Calculated properties

the gas-phase dissociation ZrCl3(dmae)⁺ (rearranged) → ZrCl3 + dmae⁺ (rearranged) (dmae: 2-dimethylaminoethoxo) was studied in ωB97M-V//ωB97X-D3(BJ) (remark: not checked against measurements), where its E_diss at 0 K equals 1.87 eV.
the gas-phase reaction MoO2Br2 + Si(NH2)(OSiH3)3 → MoO(OSi(OSiH3)3)(NH2)Br2 (second reactant: a molecular model of an amino group on oxide; surface modeled: silicon oxynitride) was studied in transition-state theory with Eckart tunneling on PW6B95-D3(BJ)//ωB97X-D3(BJ) (remark: not checked against measurements; another of the model's groups binds in the highest saddle, which may lie too low), where its base-10 logarithm of the limiting high-pressure rate constant k∞ in cm³ molecule⁻¹ s⁻¹ at 100 °C equals -18.7, its base-10 logarithm of the limiting high-pressure rate constant k∞ in cm³ molecule⁻¹ s⁻¹ at 200 °C equals -18.7, its base-10 logarithm of the limiting high-pressure rate constant k∞ in cm³ molecule⁻¹ s⁻¹ at 300 °C equals -18.6 and its base-10 logarithm of the limiting high-pressure rate constant k∞ in cm³ molecule⁻¹ s⁻¹ at 400 °C equals -18.6.
the gas-phase dissociative electron attachment e⁻ + TiCpF2 → TiCpF + F⁻ was studied in CCSD(T)//ωB97X-D3(BJ) (remark: not checked against measurements), where its 0 K thermochemical limit for the reaction equals 2.92 eV.
Within rev-vdW-DF2, a bilayer of H-MoSTe (Te-Mo-S from the bottom) on H-MoSTe (S-Mo-Te from the bottom) sliding from AbA BaB to AbA CbC stacking (stacking listed bottom to top, anions in uppercase) (remark: not checked against measurements) is found to have an in-plane lattice constant held at the single-layer value of 3.342 Å.
The reaction BCl3(g) → BCl2* + Cl* (dissociative adsorption) at the two atoms of the upper terrace's last dimer (bare Si and bare Si) on otherwise hydrogen-terminated Si(001) 2x1 surface with rebonded SB-type steps (surface cell area 4.73 nm²) was studied in r²SCAN+rVV10 (remark: not checked against measurements; a bare dimer is flat rather than buckled in some state), where its reactant adsorption energy (negative if bound) equals -0.32 eV and its product energy referenced to the separated reactants equals -2.34 eV.
dissociation of adsorbed CF3C(O)2CHC(CF3)O into hfac* and O* on Ir(100) (hfac: hexafluoroacetylacetonate) was studied in RPBE//rev-vdW-DF2 (remark: not checked against measurements), where its reaction energy relative to isolated adsorbed species, without coadsorbate interactions equals -0.72 eV.
Within LAK ΔSCF on r²SCAN geometries, an In atom (with a share of the trapped electrons; neighbours O at 2.18, 2.20, 2.29, 2.33 and 2.41 Å; nearest metal In at 3.11 Å; 1.89 Å from the defect) at an O vacancy with one H 2.6 Å away (charge -1; as H on metal; the missing O was bonded to 2 In and 1 Zn; the metals nearest to the vacant site are In at 1.5 Å, In at 1.9 Å, Zn at 3.3 Å, Zn at 3.4 Å and Zn at 3.5 Å) in InGaZnO4 in a low-density amorphous state at 5.53 g/cm³ (remark: not checked against measurements; a learned potential made the glass; the structure isn't a minimum in HSE06; metals trap two of the electrons, and in HSE06 such forms are almost never as stable as charge +1; without the cell's charged background, about 0.2 eV higher per unit of positive charge) is found to have an indium 3d core-level binding energy minus its mean value in the film without defects of 0.07 eV.
Within DFT-r2SCAN, wurtzite AlN with 8.33% Y on the cation sublattice (0% biaxially strained (0001) film, disorder represented by a single Al44Y4N48 SQS, concerted polarization flip through the flat-layered hexagonal structure) (remark: not checked against measurements) is found to have a polarisation switching barrier of 412.1 meV per formula unit and an energy difference between the reversed and initial states at fixed dopant positions of 0.6 meV per formula unit.
The reaction Ga(CH3)3(g) + NH2* → NH(Ga(CH3)2)* + CH4(g) (exchange with a surface group; the two bonds swap partners) at a surface Ga atom on otherwise clean GaN(10-10) (a neighbouring N bears H, 1.32 nm² cell) was studied in RPBE//r²SCAN+rVV10 (remark: not checked against measurements), where its reactant adsorption energy (negative if bound) equals -0.45 eV, its E(separated products) − E(separated reactants) equals -0.61 eV, its reaction energy from separated reactants to adsorbed products, before desorption equals -0.42 eV and its energy cost of desorbing the gaseous product from the surface equals -0.19 eV.
layered hexagonal (held flat) AlN with Zn on 8.33% of the cation sites and Ti on 8.33% of the cation sites (clamped to the wurtzite phase's (0001) plane at +3% biaxial strain, one quasi-random Al40Zn4Ti4N48 cell) was studied in r²SCAN+rVV10, where its effective coordination of Al atoms equals 4.1, its mean bond length of aluminum atoms equals 1.901 Å, its effective coordination of Zn atoms equals 4.1, its mean bond length of zinc atoms equals 2.006 Å, its effective coordination of Ti atoms equals 4.4 and its mean bond length of titanium atoms equals 1.944 Å.
polar orthorhombic (Pca21) Hf0.25Zr0.75O2 with Ga on 6.25% of the cation sites and compensating vacancies on 1.56% of the O sites (stress-free, one quasi-random Zr23Hf7Ga2O63 cell) was studied in DFT-r2SCAN (remark: not checked against measurements), where its mean optical dielectric constant equals 4.89.
A Zr–Lu defect pair (Zr_Hf–Lu_Hf) in monoclinic hafnium oxide (charge +1, spin 1, about C1 symmetry, nucleus: O with 2 Hf at 2.04 to 2.09 Å and 1 Lu at 2.13 Å, 2.84 Å from the atom with the most spin) was studied in DFT-HSE06, where its Fermi contact hyperfine coupling a_iso of ¹⁷O equals -4.69 MHz, its axial component of the ¹⁷O hyperfine tensor, (A∥ − A_iso)/2 equals -2.41 MHz, its e²qQ/h for ¹⁷O equals 1.32 MHz, its asymmetry of the EFG tensor equals 0.37, its integrated spin magnetization in the atom's Voronoi volume equals 0.051 electrons and its l = 0 projected spin population in the atom's PAW sphere equals 0.002 electrons.
Within r²SCAN ΔSCF on HSE06 geometries, a Si atom (bonded to 3 O at 1.60 to 1.85 Å and 1 C at 1.88 Å; 2.5 Å from the defect's centre; 1.0 Å into the amorphous SiO2 from the interface) at an O vacancy (charge +2; 1.7 Å into the amorphous SiO2 from the interface) in a stack of SiO2-covered 4H-SiC(11-20) (remark: atoms' shifts narrowly missed their lab check; one small model of the interface; a bond of the stack has broken; a final state kept from drawing electrons into an empty level; the frozen core made Si's shifts 12% too large in test molecules) is found to have a Si 2p chemical shift relative to the same atom in the absence of the defect of 1.82 eV.
Within PBEsol ΔSCF on HSE06 geometries, an N atom (bonded to 1 Al at 1.90 Å and 3 Ga at 1.96 to 1.97 Å; 3.5 Å from the defect's centre; 3.5 Å into the Al0.25Ga0.75N from the interface at the N face (000-1) of Al0.25Ga0.75N) at an N dangling bond (backed by three Ga) with S in place of the N (charge 0; 0.5 Å into the Al0.25Ga0.75N from the interface at the N face (000-1) of Al0.25Ga0.75N) in a stack of Al0.25Ga0.75N(0001) with an overlayer of Al2O3 (remark: atoms' shifts narrowly missed their lab check; one small model of the interface; the glass has partly ordered) is found to have a N 1s XPS peak shift towards higher binding energy from the mean peak position inside defect-free Al0.25Ga0.75N of 0.18 eV, a N 1s initial-state shift with respect to the average binding energy in the interior of the Al0.25Ga0.75N without the defect of 0.20 eV and a screening contribution to the N 1s core-level shift, referenced to the average inside the Al0.25Ga0.75N without the defect of -0.02 eV.
Within r²SCAN on r²SCAN+rVV10 geometries, the reaction Ta-N + H2S → Ta-SH + H-N of one molecule with one Ta-N bond in glassy Ta3N5 (for the bond with the lowest-energy transition state found) (remark: barely checked against measurements; a learned potential made the glass; probably about 0.2 eV too low, to judge by coupled cluster on molecules; the search is unsure in glasses with a metal; the molecule may have easier ways to react; the attacked bond doesn't fully break) is found to have an E_act with respect to the molecule's most favorable state next to the bond of 0.31 eV.
the elementary step IrCl(CO)3* → Ir(CO)3* + Cl* on IrAl(110) (Al/Ir termination, Ir precoverage 15.6 nm⁻²) (1.02 nm² surface supercell) was studied in rev-vdW-DF2 (remark: this method missed its lab check on clean surfaces' barriers), where its transition-state energy referenced to the vapor-phase reactant equals -3.95 eV.
F-doped Al Σ5 (310)[001] symmetric tilt grain boundary (fcc) (solute on the Al site 0.9 Å away from the interface plane, boundary area of 1.01 nm² per solute atom) was studied in DFT-r2SCAN (remark: this method missed its lab check), where its segregation energy from its most stable form, off the lattice sites beside an empty Al site, in bulk Al (negative if bound) equals -0.27 eV.
Within PBEsol on r²SCAN geometries, a substitutional Ta impurity at the Sc site (Ta_Sc) in ScAl in Pm-3m (element-rich limits at μi = μi(pure element) or where a vacancy formation energy reaches zero, other compounds neglected) (remark: not checked against measurements) is found to have a heat of solution of bulk tantalum at the Sc-rich limit of 1.40 eV and a heat of solution of bulk tantalum at the Al-rich limit of 0.46 eV.
OH on a c(2×2)-Cl/Cu(100) surface with half a monolayer of Cl in the fourfold hollows (molecular adsorbate, areal density 0.99 nm⁻²) was studied in RPBE (remark: not checked against measurements), where its adsorption energy, defined as E(adsorbate/surface) − E(surface) − E(free adsorbate) equals -1.82 eV.
polar orthorhombic (Pca21) Hf0.5Zr0.5O2 with Ga on 3.12% of the cation sites and F on 1.56% of the anion sites (fully relaxed Zr16Hf15GaO63F supercell, one special quasi-random structure) was studied in DFT-HSE06, where its orientationally averaged static dielectric constant, clamped cell equals 22.7, its static relative permittivity εr along the long axis a at constant strain equals 19.7, its εb at fixed strain (static) equals 24.4 and its ε33^S (static, polar axis c) equals 24.1.
substitutional N on an O site near the amorphous HfO2/amorphous InGa3Zn2O8 interface (1.5 Å into the amorphous InGa3Zn2O8 from interface 1, at a site bonded to 2 Ga + 1 Hf, Fermi level at the VBM of amorphous InGa3Zn2O8, against N2 molecules and O2 molecules) was studied in HISS (remark: one site in one model; not checked against measurements), where its formation energy (q = 0) equals 4.90 eV and its formation energy (q = -1) equals 7.63 eV.
Within PBE0-D3(BJ)//ωB97X-D3(BJ), the gas-phase dissociative ionization e⁻ + HfBr(NMe2)2 → HfBr(NMe2) + NMe2⁺ (rearranged) + 2 e⁻ (remark: not checked against measurements; the spin-orbit correction may lower a closed shell slightly too much) is found to have a 0 K thermochemical limit for the reaction of 9.81 eV.
The band of the antisymmetric Al-O stretch of O bonded to three Al and Hf (mixed with the Al-O stretch of O bonded to three Al and Hf; Hf-O stretch of O bonded to three Al and Hf; the lower in wavenumber of 2 such; one mode per cell) at the reacting site before the step HfCl3* → HfCl2* + Cl* (earlier: HfCl4 dissociates at its bond to Cl) on bare α-Al2O3(0001) (1.4 nm² cell) was studied in DFT-PBEsol (remark: not checked against measurements; other bonds also changed, which the equation doesn't show), where its infrared intensity per cell for polarization perpendicular to the surface equals 81 km/mol.
solid Cr(C10H16Si)(CO)3 (C10H16Si has SMILES Cc1ccc([Si](C)(C)C)cc1) (crystal of discrete molecules packed in P21/c, 4 f.u. in the primitive cell) was studied in rev-vdW-DF2, where its D_calc equals 1.447 g cm⁻³ and its unique-axis lattice constant equals 17.540 Å.